crystal	space group	method	Frohlich mass (hole) [m_e]	Frohlich mass (electron) [m_e]
WMo3Se8	P-6m2	r2SCAN	1.4	0.62